Relaxed structures from a DFT study of Ru on Ga's site in GaAlSb2 (P-4m2)

They can include metastable forms and reference structures, such as a clean host or a free molecule. Learned potentials proposed many of the starting structures, and made any amorphous part.

A periodic cell (Al24Ga23RuSb48, atomic moments summing to 0.7 μB), relaxed in r2SCAN+rVV10:
96
Lattice="8.6766 0 -12.2576 4.3383 13.0149 -6.1288 8.6766 4.3383 12.2576" pbc="T T T"
Sb 10.862 8.687 -13.8
Sb 10.846 13.02 -13.771
Sb 15.185 13.022 -13.767
Ga 8.692 8.667 -12.277
Ga 13.015 8.677 -12.257
Ga 8.672 4.314 -12.239
Ga 13.015 13.015 -12.246
Sb 8.699 10.83 -10.754
Sb 8.603 2.133 -10.694
Sb 8.682 6.502 -10.733
Sb 13.014 6.504 -10.74
Sb 13.018 10.843 -10.729
Sb 17.369 15.193 -10.716
Al 10.821 2.165 -9.192
Al 6.508 6.505 -9.194
Al 10.849 6.507 -9.19
Al 10.851 10.84 -9.186
Al 15.186 10.846 -9.189
Al 15.194 15.187 -9.181
Sb 6.509 8.668 -7.651
Sb 6.43 12.937 -7.672
Sb 10.844 4.337 -7.648
Sb 6.496 4.367 -7.614
Sb 10.851 8.671 -7.639
Sb 15.181 8.675 -7.649
Sb 10.821 13.012 -7.65
Sb 15.18 13.013 -7.645
Ga 4.338 0.001 -6.122
Ga 8.68 4.336 -6.116
Ga 13.019 4.335 -6.125
Ga 4.324 4.352 -6.101
Ga 4.34 8.723 -6.123
Ga 8.676 8.669 -6.124
Ga 13.023 8.663 -6.111
Ga 8.628 13.002 -6.141
Ga 13 13.013 -6.13
Ga 17.356 13.016 -6.126
Sb 4.33 10.98 -4.692
Sb 4.328 2.167 -4.586
Sb 8.683 2.168 -4.591
Sb 4.335 6.537 -4.598
Sb 8.683 6.504 -4.596
Sb 13.034 6.489 -4.579
Sb 8.673 10.842 -4.607
Sb 13.012 10.844 -4.607
Sb 17.351 10.843 -4.608
Sb 13.004 15.186 -4.609
Sb 17.352 15.186 -4.603
Al 6.506 2.169 -3.058
Al 6.508 6.513 -3.061
Al 10.853 6.507 -3.054
Al 10.843 10.844 -3.067
Al 15.183 10.845 -3.068
Al 19.518 10.842 -3.061
Al 6.493 10.876 -3.085
Al 15.177 15.185 -3.068
Al 19.533 15.211 -3.083
Al 15.218 6.494 -3.036
Sb 2.161 4.327 -1.519
Sb 6.515 4.342 -1.521
Sb 10.884 4.341 -1.513
Sb 6.495 8.695 -1.539
Sb 10.851 8.68 -1.52
Sb 15.189 8.678 -1.519
Sb 10.843 13.012 -1.529
Sb 15.189 13.015 -1.529
Sb 15.325 4.322 -1.445
Ru 0.067 0.087 0.012
Ga 4.338 4.331 -0.002
Ga 8.696 4.341 -0.004
Ga 13.077 4.343 0.006
Ga 8.673 8.687 -0.014
Ga 13.019 8.674 0.006
Ga 8.686 13.02 0.012
Ga 13.015 13.007 -0.013
Sb 4.311 2.158 1.515
Sb 8.667 6.515 1.514
Sb 13.012 6.509 1.532
Sb 8.678 10.845 1.524
Sb 13.016 10.847 1.522
Sb 13.019 15.172 1.506
Al 15.202 15.137 3.018
Al 6.488 2.164 3.053
Al 6.503 6.508 3.063
Al 10.837 6.51 3.06
Al 15.141 6.54 3.122
Al 10.849 10.842 3.065
Al 10.876 15.188 3.08
Sb 6.504 4.334 4.597
Sb 10.848 4.34 4.602
Sb 10.849 8.675 4.608
Sb 10.849 13.01 4.607
Ga 8.677 4.333 6.121
Ga 8.678 8.677 6.124
Sb 8.679 6.505 7.642
Al 10.824 6.486 9.208

A periodic cell (Al12Ga11RuSb24, charge +1), relaxed in r2SCAN+rVV10:
48
Lattice="-4.3383 -8.6766 -6.1288 4.3383 -8.6766 6.1288 -8.6766 4.3383 6.1288" pbc="T T T"
Ru -4.33 -8.677 -6.056
Al -6.525 -6.524 -3.068
Sb -2.183 -13.005 -1.527
Sb -6.502 -8.679 -1.52
Sb -2.18 -8.68 -1.52
Sb -6.533 -4.352 -1.524
Sb -2.202 -4.347 -1.543
Ga -4.347 -13.002 0.005
Ga -8.676 -8.671 0.003
Ga -4.342 -8.683 0.016
Ga -4.361 -4.354 0.006
Ga -8.7 -4.346 0.023
Sb -0.02 -15.211 1.468
Sb -4.345 -10.855 1.544
Sb -8.667 -6.515 1.532
Sb -4.33 -6.516 1.53
Sb 0.019 -6.516 1.546
Sb -8.67 -2.163 1.519
Sb -4.339 -2.177 1.516
Sb -0.018 -2.155 1.457
Sb 0.017 -10.833 1.555
Al -10.852 -6.491 3.038
Al -10.847 -2.19 3.037
Al -2.168 -10.858 3.075
Al -6.526 -10.84 3.08
Al -6.495 -6.5 3.074
Al -2.163 -6.505 3.069
Al -6.503 -2.178 3.061
Al -2.18 -2.158 3.058
Sb -6.486 -8.673 4.607
Sb -2.131 -8.679 4.6
Sb -6.504 -4.335 4.608
Sb -2.164 -4.333 4.594
Sb -6.502 -0.006 4.595
Sb -6.624 -13.008 4.688
Sb 2.289 -8.674 4.707
Ga -4.307 -8.675 6.128
Ga -8.673 -8.643 6.089
Ga -8.672 -4.336 6.121
Ga -4.331 -4.332 6.125
Ga -8.69 -0.035 6.072
Ga 0.02 -8.672 6.163
Sb -4.333 -6.501 7.641
Sb -4.332 -2.168 7.644
Sb -0.025 -6.484 7.668
Al -6.474 -6.507 9.204
Al -2.201 -6.506 9.213
Al -6.473 -2.161 9.207

A periodic cell (Al12Ga11RuSb24, charge +1), relaxed in HSE06:
48
Lattice="-4.3383 -8.6766 -6.1288 4.3383 -8.6766 6.1288 -8.6766 4.3383 6.1288" pbc="T T T"
Ru -4.332 -8.672 -6.064
Al -6.529 -6.524 -3.074
Sb -2.198 -4.348 -1.551
Sb -2.183 -13.004 -1.535
Sb -6.501 -8.679 -1.532
Sb -2.178 -8.684 -1.529
Sb -6.536 -4.35 -1.539
Ga -4.347 -13 0.005
Ga -4.342 -8.68 0.009
Ga -8.709 -4.35 0.015
Ga -4.363 -4.345 -0.005
Sb -0.016 -15.215 1.468
Sb -4.346 -10.851 1.546
Sb -8.667 -6.519 1.524
Sb -4.329 -6.508 1.519
Sb 0.027 -6.516 1.548
Sb -8.673 -2.167 1.514
Sb -4.341 -2.176 1.517
Sb -0.011 -2.147 1.453
Sb 0.017 -10.841 1.553
Al -10.846 -6.492 3.034
Al -10.843 -2.194 3.034
Al -2.179 -2.157 3.05
Al -2.168 -10.852 3.07
Al -6.533 -10.841 3.071
Al -6.495 -6.501 3.056
Al -2.16 -6.505 3.06
Al -6.508 -2.181 3.05
Sb -6.483 -8.673 4.588
Sb -2.131 -8.676 4.593
Sb -6.506 -4.339 4.591
Sb -2.159 -4.333 4.581
Sb -6.505 -0.01 4.578
Sb -6.628 -13.01 4.676
Sb 2.291 -8.676 4.698
Ga -4.31 -8.681 6.118
Ga -8.665 -8.646 6.075
Ga -8.671 -4.339 6.115
Ga -4.332 -4.33 6.11
Ga -8.684 -0.035 6.068
Ga -4.341 0.004 6.116
Ga 0.022 -8.667 6.164
Sb -4.336 -6.502 7.629
Sb -4.333 -2.168 7.635
Sb -0.03 -6.48 7.672
Al -6.468 -6.51 9.2
Al -2.212 -6.508 9.205
Al -6.462 -2.161 9.205

A periodic cell (Al12Ga11RuSb24, net moment 1 μB), relaxed in HSE06:
48
Lattice="-4.3383 -8.6766 -6.1288 4.3383 -8.6766 6.1288 -8.6766 4.3383 6.1288" pbc="T T T"
Al -6.509 -6.539 -3.109
Sb -2.195 -13.007 -1.558
Sb -6.451 -4.362 -1.573
Sb -2.153 -4.358 -1.575
Sb -6.51 -8.684 -1.54
Sb -2.172 -8.69 -1.543
Ga -0.023 -13.043 -0.032
Ga -8.666 -8.694 0.017
Ga -4.339 -8.688 -0.011
Ga -8.577 -4.357 -0.005
Ga -4.306 -4.348 -0.025
Sb -0.016 -15.306 1.433
Sb -0.004 -2.074 1.422
Sb -4.347 -10.857 1.527
Sb 0.011 -10.862 1.531
Sb -8.649 -6.519 1.529
Sb -4.333 -6.513 1.506
Sb 0.019 -6.507 1.533
Sb -8.66 -2.181 1.515
Sb -4.346 -2.183 1.51
Al -10.859 -6.495 3.01
Al -10.86 -2.206 3.008
Al -2.158 -2.153 3.022
Al -6.501 -10.879 3.103
Al -2.17 -10.852 3.054
Al 2.176 -10.824 3.092
Al -6.488 -6.515 3.071
Al -2.17 -6.508 3.051
Al 2.18 -6.538 3.099
Al -6.501 -2.185 3.065
Sb -6.514 -8.687 4.601
Sb -2.218 -8.679 4.584
Sb -6.5 -4.346 4.603
Sb -2.174 -4.329 4.568
Sb -6.484 -0.014 4.592
Sb -6.466 -13.019 4.717
Sb 2.143 -8.684 4.732
Ga -4.361 -8.673 6.147
Ga -0.087 -8.68 6.14
Ga -8.678 -4.345 6.119
Ga -4.327 -4.34 6.133
Ga -0.016 -4.337 6.117
Ga -8.665 0.007 6.091
Sb -4.332 -6.5 7.677
Sb -0.034 -6.498 7.655
Sb -4.331 -2.187 7.679
Al -2.174 -6.486 9.239
Ru -4.329 -4.343 12.168

A periodic cell (Al12Ga11RuSb24, charge -1, net moment 2 μB), relaxed in HSE06:
48
Lattice="-4.3383 -8.6766 -6.1288 4.3383 -8.6766 6.1288 -8.6766 4.3383 6.1288" pbc="T T T"
Al -2.167 -10.852 -3.051
Al -6.505 -6.503 -3.061
Al -2.17 -6.495 -3.06
Sb -2.163 -13.041 -1.541
Sb -6.519 -8.67 -1.521
Sb -2.155 -8.672 -1.531
Sb -6.493 -4.329 -1.529
Sb -2.151 -4.311 -1.537
Ga -0.012 -13.128 0.017
Ga -4.331 -8.669 -0.011
Ga 0 -8.676 0.007
Ga -8.688 -4.336 -0.038
Ga -4.322 -4.321 -0.004
Ga 0.004 -4.232 0.018
Sb 0.01 -10.888 1.501
Sb -4.33 -10.845 1.506
Sb -8.68 -6.499 1.523
Sb -4.341 -6.5 1.521
Sb 0.001 -6.469 1.501
Sb -8.681 -2.172 1.515
Sb -4.332 -2.155 1.524
Sb 0 -15.334 1.551
Sb 0.011 -2.027 1.553
Al -2.159 -10.85 3.05
Al -6.492 -10.882 3.056
Al 2.161 -10.817 3.061
Al -6.516 -6.517 3.066
Al -2.166 -6.509 3.055
Al 2.152 -6.537 3.06
Al -6.511 -2.158 3.057
Al -2.158 -2.164 3.073
Sb -6.541 -13.016 4.623
Sb -6.531 -8.703 4.585
Sb -2.185 -8.682 4.588
Sb 2.206 -8.674 4.625
Sb -6.509 -4.335 4.592
Sb -2.179 -4.347 4.598
Sb -6.514 0.017 4.591
Ga -4.358 -8.681 6.115
Ga 0.013 -8.682 6.083
Ga -4.343 -4.348 6.136
Ga 0.005 -4.35 6.121
Ga -4.351 -0.001 6.139
Sb 0.005 -6.523 7.638
Sb -4.338 -6.521 7.659
Sb -4.344 -2.175 7.659
Al -2.151 -6.478 9.188
Ru -4.338 -4.341 12.228

A periodic cell (Al12Ga11RuSb24, charge -3, net moment 2 μB), relaxed in HSE06:
48
Lattice="-4.3383 -8.6766 -6.1288 4.3383 -8.6766 6.1288 -8.6766 4.3383 6.1288" pbc="T T T"
Al -2.253 -10.876 -3.107
Al -6.458 -6.47 -3.109
Al -2.256 -6.463 -3.094
Sb -6.514 -8.662 -1.569
Sb -2.159 -8.67 -1.589
Sb -2.175 -13.037 -1.546
Sb -6.451 -4.312 -1.532
Sb -2.103 -4.317 -1.531
Ga -4.324 -8.671 -0.051
Ga -8.658 -8.685 0.016
Ga -0.029 -8.677 -0.002
Ga -8.616 -4.317 -0.019
Ga -4.28 -4.305 -0.016
Ga -0.069 -13.103 0.093
Ga 0.014 -4.262 0.096
Sb -0.019 -15.363 1.445
Sb -0.013 -1.995 1.431
Sb -0.009 -10.851 1.51
Sb -4.342 -10.838 1.482
Sb -8.687 -6.495 1.536
Sb -4.351 -6.502 1.503
Sb -0.005 -6.51 1.524
Sb -4.329 -2.151 1.529
Sb -8.698 -2.166 1.554
Al -2.106 -2.184 3.032
Al -6.473 -10.873 3.088
Al -2.182 -10.829 3.05
Al 2.13 -10.788 3.11
Al 2.131 -6.594 3.122
Al -6.518 -6.527 3.08
Al -2.188 -6.522 3.062
Al -6.504 -2.148 3.072
Sb -6.408 -13.011 4.597
Sb -6.583 -8.69 4.625
Sb -2.252 -8.68 4.607
Sb -2.204 -4.351 4.599
Sb -6.509 -4.334 4.606
Sb -6.508 0.011 4.625
Sb 2.248 -8.702 4.701
Ru -8.56 -13.01 5.97
Ga 0.001 -8.698 6.036
Ga -0.007 -4.373 6.117
Ga -4.408 -8.671 6.153
Ga -4.345 -4.355 6.175
Sb 0.011 -6.552 7.625
Sb -4.348 -6.52 7.715
Sb -4.349 -2.174 7.702
Al -2.118 -6.475 9.216

A periodic cell (Al12Ga11RuSb24, charge -1), relaxed in HSE06:
48
Lattice="-4.3383 -8.6766 -6.1288 4.3383 -8.6766 6.1288 -8.6766 4.3383 6.1288" pbc="T T T"
Al -6.471 -6.558 -3.156
Sb -2.203 -13.008 -1.575
Sb -2.168 -8.697 -1.558
Sb -6.376 -4.377 -1.607
Sb -2.112 -4.374 -1.591
Sb -6.518 -8.687 -1.549
Ga -0.058 -13.111 0.004
Ga -8.654 -8.705 0.041
Ga -4.337 -8.695 -0.026
Ga -0.013 -8.692 0.003
Ga -8.456 -4.361 -0.003
Ga -4.257 -4.346 -0.036
Sb -0.001 -1.95 1.346
Sb -0.018 -15.442 1.352
Sb -4.355 -10.862 1.517
Sb 0.008 -10.886 1.521
Sb -8.642 -6.515 1.542
Sb -4.337 -6.517 1.499
Sb 0.019 -6.498 1.53
Sb -8.654 -2.195 1.532
Sb -4.348 -2.19 1.517
Al -2.174 -10.853 3.045
Al -10.898 -6.496 2.977
Al -2.176 -6.508 3.05
Al -10.901 -2.219 2.976
Al -2.118 -2.147 2.987
Al -6.478 -10.906 3.141
Al 2.148 -10.808 3.123
Al 2.152 -6.577 3.136
Al -6.486 -6.525 3.088
Al -6.497 -2.183 3.087
Sb -6.549 -8.693 4.62
Sb -2.298 -8.681 4.579
Sb -6.501 -4.35 4.621
Sb -2.185 -4.321 4.56
Sb -6.475 -0.013 4.616
Sb -6.341 -13.016 4.78
Sb 2.024 -8.7 4.787
Ga -0.192 -8.688 6.144
Ga -0.021 -4.351 6.108
Ga -8.653 0.059 6.133
Ga -4.408 -8.671 6.179
Ga -4.324 -4.344 6.155
Sb -4.334 -6.498 7.721
Sb -0.045 -6.507 7.659
Sb -4.332 -2.198 7.721
Al -2.155 -6.458 9.285
Ru -4.327 -4.351 11.942

A periodic cell (Al12Ga11RuSb24, charge -2, net moment 1 μB), relaxed in HSE06:
48
Lattice="-4.3383 -8.6766 -6.1288 4.3383 -8.6766 6.1288 -8.6766 4.3383 6.1288" pbc="T T T"
Al -2.219 -10.856 -3.057
Al -2.223 -6.478 -3.056
Al -6.533 -6.464 -3.026
Sb -2.157 -13.046 -1.547
Sb -6.534 -8.659 -1.519
Sb -2.152 -8.666 -1.539
Sb -6.498 -4.291 -1.498
Sb -2.142 -4.304 -1.523
Ga -4.33 -8.664 -0.023
Ga -0.01 -8.678 0.02
Ga -8.711 -4.33 -0.038
Ga -4.313 -4.308 0.009
Ga -0.029 -13.162 0.062
Ga 0.001 -4.201 0.065
Sb 0.027 -10.89 1.507
Sb -4.324 -10.843 1.488
Sb -8.712 -6.497 1.529
Sb -4.353 -6.501 1.525
Sb 0.006 -6.472 1.51
Sb -8.722 -2.169 1.521
Sb -4.342 -2.145 1.537
Sb -0.016 -1.955 1.524
Sb -0.065 -15.368 1.582
Al -6.49 -10.882 3.027
Al -2.153 -10.837 3.044
Al 2.169 -10.791 3.089
Al 2.148 -6.579 3.094
Al -6.54 -6.531 3.068
Al -2.17 -6.513 3.055
Al -6.539 -2.156 3.053
Al -2.152 -2.16 3.073
Sb -6.482 -13.049 4.518
Sb -6.556 -8.72 4.588
Sb -2.167 -8.68 4.592
Sb -6.525 -4.34 4.588
Sb -2.185 -4.348 4.597
Sb -6.535 0.019 4.592
Sb 2.349 -8.685 4.687
Ga 0.089 -8.704 6.033
Ru -8.513 -12.97 6.088
Ga -4.363 -8.691 6.096
Ga -4.352 -4.359 6.132
Ga 0.011 -4.365 6.113
Ga -4.367 -0.001 6.14
Sb 0.026 -6.552 7.607
Sb -4.35 -6.538 7.65
Sb -4.362 -2.18 7.656
Al -2.132 -6.513 9.133

A periodic cell (Al12Ga11RuSb24, charge -2, net moment 3 μB), relaxed in HSE06:
48
Lattice="-4.3383 -8.6766 -6.1288 4.3383 -8.6766 6.1288 -8.6766 4.3383 6.1288" pbc="T T T"
Al -2.206 -10.877 -3.06
Al -6.467 -6.472 -3.08
Al -2.198 -6.452 -3.061
Sb -6.51 -8.663 -1.553
Sb -2.165 -8.661 -1.566
Sb -2.147 -13.047 -1.528
Sb -6.498 -4.319 -1.516
Sb -2.132 -4.305 -1.508
Ga -4.329 -8.666 -0.025
Ga -0.021 -8.672 0.002
Ru -12.998 -4.335 0.005
Ga -8.708 -4.33 -0.047
Ga -4.317 -4.314 0
Ga -0.014 -13.068 0.059
Ga 0.005 -4.287 0.066
Sb 0.018 -15.234 1.525
Sb -4.33 -10.84 1.499
Sb 0.007 -10.849 1.501
Sb -8.7 -6.5 1.519
Sb -4.342 -6.501 1.522
Sb 0 -6.506 1.515
Sb -8.693 -2.174 1.525
Sb -4.327 -2.148 1.525
Sb 0.008 -2.113 1.522
Al -2.159 -10.844 3.05
Al -6.485 -10.888 3.064
Al 2.15 -10.818 3.072
Al 2.148 -6.559 3.082
Al -6.529 -6.521 3.059
Al -2.168 -6.518 3.064
Al -6.513 -2.156 3.052
Al -2.134 -2.182 3.056
Sb -6.55 -13.022 4.605
Sb -6.545 -8.694 4.587
Sb -2.19 -8.688 4.599
Sb 2.246 -8.694 4.616
Sb -6.52 -4.337 4.589
Sb -2.186 -4.348 4.603
Sb -6.528 0.008 4.597
Ga -4.368 -8.685 6.118
Ga 0.047 -8.685 6.057
Ga -4.352 -4.354 6.143
Ga 0.011 -4.357 6.118
Ga -4.345 -0.003 6.123
Sb 0.023 -6.534 7.634
Sb -4.341 -6.529 7.666
Sb -4.346 -2.171 7.661
Al -2.135 -6.482 9.188

A periodic cell (Al12Ga11RuSb24, charge +1), relaxed in DD-RSH-CAM:
48
Lattice="-4.3383 -8.6766 -6.1288 4.3383 -8.6766 6.1288 -8.6766 4.3383 6.1288" pbc="T T T"
Ru -4.331 -8.672 -6.056
Al -6.526 -6.525 -3.079
Sb -2.2 -4.35 -1.56
Sb -2.184 -13.002 -1.543
Sb -6.501 -8.679 -1.539
Sb -2.178 -8.683 -1.537
Sb -6.539 -4.352 -1.545
Ga -4.346 -13.001 0.006
Ga -4.342 -8.681 0.009
Ga -8.717 -4.35 0.01
Ga -4.364 -4.345 -0.006
Sb -0.012 -2.139 1.449
Sb -0.017 -15.222 1.465
Sb -8.669 -6.518 1.53
Sb -4.328 -6.508 1.526
Sb -8.673 -2.169 1.519
Sb -4.34 -2.174 1.521
Sb -4.349 -10.852 1.555
Sb 0.019 -10.843 1.561
Sb 0.03 -6.515 1.555
Al -10.851 -6.491 3.029
Al -10.848 -2.195 3.029
Al -6.508 -2.181 3.05
Al -2.175 -2.155 3.044
Al -2.169 -10.853 3.071
Al -6.535 -10.847 3.076
Al -6.495 -6.502 3.056
Al -2.159 -6.505 3.06
Sb -6.481 -8.675 4.582
Sb -2.126 -8.677 4.588
Sb -6.506 -4.339 4.585
Sb -2.157 -4.33 4.573
Sb -6.504 -0.008 4.572
Sb -6.646 -13.01 4.681
Sb 2.309 -8.676 4.703
Ga -4.307 -8.68 6.118
Ga -8.665 -8.648 6.074
Ga -8.672 -4.34 6.116
Ga -4.331 -4.33 6.109
Ga -8.685 -0.033 6.066
Ga -4.34 0.003 6.116
Ga 0.031 -8.665 6.16
Sb -4.337 -6.502 7.636
Sb -4.333 -2.168 7.642
Sb -0.033 -6.481 7.68
Al -6.467 -6.504 9.206
Al -2.214 -6.502 9.21
Al -6.461 -2.166 9.211

A periodic cell (Al12Ga11RuSb24, net moment 1 μB), relaxed in DD-RSH-CAM:
48
Lattice="-4.3383 -8.6766 -6.1288 4.3383 -8.6766 6.1288 -8.6766 4.3383 6.1288" pbc="T T T"
Al -6.508 -6.541 -3.112
Sb -2.197 -13.008 -1.568
Sb -2.172 -8.689 -1.55
Sb -6.446 -4.364 -1.582
Sb -2.153 -4.359 -1.586
Sb -6.512 -8.684 -1.546
Ga -0.024 -13.041 -0.035
Ga -8.666 -8.695 0.019
Ga -4.339 -8.688 -0.012
Ga -8.574 -4.357 -0.01
Ga -4.303 -4.348 -0.025
Sb -0.017 -15.301 1.434
Sb -0.004 -2.079 1.423
Sb -4.349 -10.856 1.533
Sb 0.012 -10.862 1.538
Sb -8.65 -6.517 1.534
Sb -4.333 -6.514 1.512
Sb 0.02 -6.507 1.539
Sb -8.66 -2.184 1.521
Sb -4.346 -2.182 1.515
Al -10.861 -6.495 3.007
Al -10.862 -2.207 3.004
Al -2.156 -2.151 3.018
Al -6.5 -10.885 3.107
Al -2.171 -10.852 3.054
Al 2.176 -10.817 3.095
Al -6.489 -6.516 3.071
Al -2.169 -6.508 3.051
Al 2.178 -6.544 3.103
Al -6.501 -2.185 3.065
Sb -6.514 -8.689 4.594
Sb -2.221 -8.679 4.578
Sb -6.499 -4.347 4.598
Sb -2.173 -4.326 4.56
Sb -6.482 -0.011 4.584
Sb -6.469 -13.019 4.721
Sb 2.144 -8.684 4.733
Ga -4.362 -8.672 6.15
Ga -0.089 -8.679 6.136
Ga -8.678 -4.346 6.119
Ga -4.325 -4.339 6.133
Ga -0.016 -4.338 6.118
Ga -8.664 0.004 6.087
Sb -4.332 -6.499 7.685
Sb -0.036 -6.5 7.66
Sb -4.331 -2.188 7.689
Al -2.173 -6.479 9.243
Ru -4.329 -4.343 12.181

A periodic cell (Al12Ga11RuSb24, charge -1, net moment 2 μB), relaxed in DD-RSH-CAM:
48
Lattice="-4.3383 -8.6766 -6.1288 4.3383 -8.6766 6.1288 -8.6766 4.3383 6.1288" pbc="T T T"
Al -6.508 -6.5 -3.057
Al -2.167 -6.493 -3.057
Al -2.165 -10.854 -3.048
Sb -2.164 -13.044 -1.549
Sb -6.522 -8.67 -1.525
Sb -2.152 -8.671 -1.537
Sb -6.491 -4.326 -1.532
Sb -2.152 -4.307 -1.544
Ga -0.013 -13.129 0.013
Ga -4.33 -8.667 -0.014
Ga 0.002 -8.677 0.008
Ga -8.691 -4.336 -0.045
Ga -4.32 -4.321 -0.002
Ga 0.004 -4.231 0.015
Sb 0.007 -10.892 1.504
Sb -4.329 -10.842 1.508
Sb -8.681 -6.496 1.527
Sb -4.342 -6.501 1.527
Sb -0.003 -6.467 1.503
Sb -8.681 -2.174 1.52
Sb -4.333 -2.152 1.53
Sb -0.001 -15.322 1.568
Sb 0.011 -2.038 1.569
Al -2.159 -10.849 3.049
Al -6.488 -10.885 3.053
Al 2.157 -10.814 3.058
Al -6.517 -6.517 3.066
Al -2.166 -6.509 3.055
Al 2.148 -6.541 3.058
Al -6.512 -2.158 3.057
Al -2.16 -2.166 3.076
Sb -6.543 -13.016 4.613
Sb -6.531 -8.705 4.577
Sb -2.186 -8.682 4.583
Sb 2.209 -8.675 4.614
Sb -6.508 -4.335 4.586
Sb -2.179 -4.348 4.594
Sb -6.513 0.02 4.583
Ga -4.359 -8.682 6.116
Ga 0.017 -8.683 6.075
Ga 0.006 -4.351 6.121
Ga -4.343 -4.348 6.138
Ga -4.352 -0.001 6.141
Sb 0.007 -6.527 7.641
Sb -4.337 -6.522 7.666
Sb -4.344 -2.175 7.667
Al -2.147 -6.475 9.185
Ru -4.337 -4.338 12.245

A periodic cell (Al12Ga11RuSb24, charge -3, net moment 2 μB), relaxed in DD-RSH-CAM:
48
Lattice="-4.3383 -8.6766 -6.1288 4.3383 -8.6766 6.1288 -8.6766 4.3383 6.1288" pbc="T T T"
Al -2.264 -10.888 -3.097
Al -6.465 -6.457 -3.087
Al -2.263 -6.449 -3.082
Sb -2.177 -13.049 -1.55
Sb -6.515 -8.664 -1.576
Sb -2.161 -8.668 -1.599
Sb -6.483 -4.3 -1.514
Sb -2.117 -4.306 -1.529
Ga -4.325 -8.665 -0.056
Ga -8.66 -8.683 0.01
Ga -0.034 -8.677 -0.006
Ga -8.665 -4.313 -0.013
Ga -4.295 -4.302 -0.006
Ga -0.064 -13.1 0.092
Ga 0.01 -4.268 0.094
Sb -0.027 -15.331 1.481
Sb -0.014 -10.85 1.512
Sb -4.342 -10.83 1.478
Sb -8.702 -6.496 1.54
Sb -4.357 -6.504 1.513
Sb -0.017 -6.514 1.524
Sb -4.33 -2.143 1.537
Sb -0.026 -2.023 1.457
Sb -8.708 -2.163 1.565
Al -2.114 -2.196 3.043
Al -6.476 -10.854 3.062
Al -2.188 -10.829 3.054
Al 2.124 -10.777 3.104
Al 2.122 -6.608 3.116
Al -6.527 -6.524 3.078
Al -2.193 -6.527 3.067
Al -6.508 -2.147 3.073
Sb -6.411 -13.012 4.519
Sb -6.574 -8.688 4.619
Sb -2.216 -8.684 4.61
Sb -2.207 -4.359 4.603
Sb -6.511 -4.335 4.601
Sb -6.511 0.017 4.615
Sb 2.329 -8.704 4.69
Ru -8.485 -13.003 6.023
Ga 0.065 -8.706 6.017
Ga -4.391 -8.675 6.146
Ga -0.008 -4.377 6.123
Ga -4.348 -4.359 6.176
Sb 0.027 -6.57 7.622
Sb -4.355 -6.526 7.711
Sb -4.357 -2.171 7.698
Al -2.117 -6.491 9.184

A periodic cell (Al12Ga11RuSb24, charge -1), relaxed in DD-RSH-CAM:
48
Lattice="-4.3383 -8.6766 -6.1288 4.3383 -8.6766 6.1288 -8.6766 4.3383 6.1288" pbc="T T T"
Al -6.466 -6.559 -3.161
Sb -2.201 -13.007 -1.583
Sb -6.519 -8.687 -1.556
Sb -2.167 -8.696 -1.566
Sb -6.37 -4.379 -1.618
Sb -2.107 -4.376 -1.601
Ga -0.06 -13.117 0.008
Ga -8.654 -8.706 0.044
Ga -4.338 -8.696 -0.028
Ga -0.014 -8.692 0.005
Ga -8.446 -4.361 -0.001
Ga -4.252 -4.346 -0.037
Sb -0.019 -15.456 1.345
Sb -0.002 -1.937 1.34
Sb -4.358 -10.863 1.523
Sb 0.011 -10.889 1.527
Sb -8.646 -6.516 1.549
Sb -4.338 -6.518 1.505
Sb 0.022 -6.496 1.535
Sb -8.656 -2.195 1.54
Sb -4.346 -2.191 1.524
Al -2.174 -10.853 3.042
Al -10.906 -6.496 2.973
Al -2.175 -6.507 3.048
Al -10.909 -2.22 2.971
Al -2.112 -2.146 2.982
Al -6.479 -10.911 3.146
Al 2.149 -10.802 3.129
Al 2.153 -6.583 3.142
Al -6.488 -6.526 3.088
Al -6.497 -2.182 3.088
Sb -6.552 -8.694 4.616
Sb -2.303 -8.681 4.571
Sb -6.501 -4.35 4.615
Sb -2.184 -4.318 4.552
Sb -6.475 -0.011 4.611
Sb -6.338 -13.015 4.784
Sb 2.023 -8.7 4.792
Ga -0.199 -8.687 6.147
Ga -0.02 -4.352 6.107
Ga -8.653 0.065 6.136
Ga -4.411 -8.671 6.182
Ga -4.323 -4.343 6.155
Sb -4.334 -6.497 7.729
Sb -0.046 -6.505 7.668
Sb -4.333 -2.199 7.731
Al -2.156 -6.452 9.29
Ru -4.325 -4.351 11.93

A periodic cell (Al12Ga11RuSb24, charge -2, net moment 1 μB), relaxed in DD-RSH-CAM with forces of up to 0.10 eV/Å left:
48
Lattice="-4.3383 -8.6766 -6.1288 4.3383 -8.6766 6.1288 -8.6766 4.3383 6.1288" pbc="T T T"
Al -2.226 -10.861 -3.057
Al -2.222 -6.474 -3.051
Al -6.529 -6.464 -3.028
Sb -2.155 -13.048 -1.554
Sb -6.536 -8.66 -1.526
Sb -2.149 -8.667 -1.548
Sb -6.497 -4.291 -1.503
Sb -2.14 -4.3 -1.527
Ga -4.329 -8.662 -0.027
Ga -0.009 -8.68 0.02
Ga -8.712 -4.33 -0.039
Ga -4.311 -4.309 0.011
Ga -0.029 -13.158 0.061
Ga 0.001 -4.207 0.067
Sb 0.025 -10.892 1.51
Sb -4.323 -10.841 1.492
Sb -8.716 -6.496 1.536
Sb -4.354 -6.502 1.531
Sb 0.005 -6.476 1.515
Sb -8.724 -2.17 1.528
Sb -4.341 -2.143 1.544
Sb -0.015 -1.965 1.52
Sb -0.057 -15.352 1.586
Al -6.488 -10.884 3.027
Al -2.153 -10.837 3.043
Al 2.164 -10.789 3.089
Al 2.144 -6.585 3.097
Al -6.542 -6.531 3.068
Al -2.169 -6.511 3.055
Al -6.539 -2.155 3.053
Al -2.146 -2.162 3.069
Sb -6.486 -13.046 4.517
Sb -6.556 -8.72 4.581
Sb -2.166 -8.68 4.585
Sb -6.524 -4.339 4.582
Sb -2.186 -4.347 4.592
Sb -6.536 0.019 4.587
Sb 2.35 -8.688 4.682
Ga 0.09 -8.707 6.029
Ru -8.512 -12.962 6.097
Ga -4.363 -8.691 6.096
Ga -4.352 -4.359 6.135
Ga 0.013 -4.365 6.113
Ga -4.369 -0.002 6.141
Sb 0.027 -6.555 7.612
Sb -4.352 -6.539 7.657
Sb -4.365 -2.179 7.665
Al -2.133 -6.51 9.134
